Computed values

In5LuRh (P4/mmm) was studied in PBEsol+DMFT, where its theoretical energy band gap equals 0.00 eV.

Within DFT (r2SCAN), F6MnNa2 (P-31m) (spins ferromagnetic) is found to have a net spin moment of 0.33 μB/atom.

Within DFT (LDA), CHf3N2 (C2/m) is found to have a theoretical energy band gap of 0.00 eV.

Within DFT (LDA), ordered W0.75Mo0.25S2 (Imm2) (-1% biaxial strain in the (010) plane) (remark: doubtful) is found to have an average electron effective mass of 0.55 m_0.

Co7Si (Fm-3m) was studied in DFT (r2SCAN), where its lattice parameter a equals 7.022 Å, its crystal density equals 8.454 g/cm3 and its mean NN distance equals 2.483 Å.

ordered Cd0.5Hg0.5SnSe2 (P2/m) was studied in MS-B86bl (remark: doubtful: it includes the strain energy of another functional's geometry), where its ΔEf equals -0.26 eV per atom.

Within PBEsol+DMFT, Cr2NbSSe5 (Cm) (+1% uniaxial strain along [010]) is found to have a largest long-lived d-shell local moment in the paramagnetic state of 2.799 Bohr magnetons and a largest instantaneous d-electron local moment of 3.129 Bohr magnetons.

Within MACE-MPA-0 (machine-learned potential), Ni2PdSn2 (P3m1) is found to have a mean atomic volume of 16.8 A^3/atom.

Within DFT (PBEsol), AuGa2Ta (P4/mmm) is found to have a theoretical energy band gap of 0.00 eV.

Within DFT (r2SCAN), CGe4SiSn4 (P1) (-0.5% biaxial strain in the (001) plane) is found to have a mean atomic volume of 23.7 A^3/atom.

Al2S2Se3 (Cm) (on the lattice of Ga2Se3S2) was studied in PBEsol+D3, where its average electron effective mass equals 0.59 m_0.

Within OFR2, BiBrSe (P3m1) is found to have a median photon energy hν for optical transitions of 3.881 eV.

ThSi2-type Si2Y (I41/amd) was studied in MN12-SX, where its theoretical energy band gap equals 0.00 eV. Measurements on Si2Y (phase not stated) find a band gap of 0 eV (metallic, no gap).

SnGeSe2 (Pm) (-1.5% uniaxial strain along [010]) was studied in r2SCAN+rVV10, where its lattice parameter a equals 9.236 Å, its cell length b equals 3.910 Å, its cell parameter along the c axis equals 11.31 Å, its crystal density equals 5.682 g/cm3, its mean NN distance equals 2.628 Å and its smallest first-neighbour distance of selenium equals 2.547 Å.

Mg4CdHgS6 (P1) (on the lattice of Mg4CdHgSe6) was studied in BLYP+D3 (remark: doubtful), where its harmonic mean of the directional hole effective masses equals 0.653 m_0.

Within DFT (LDA), Al2MgO4 spinel (Fd-3m) (+1.5% uniaxial strain along [111], other dimensions held) is found to have a theoretical smallest direct gap of 5.137 eV.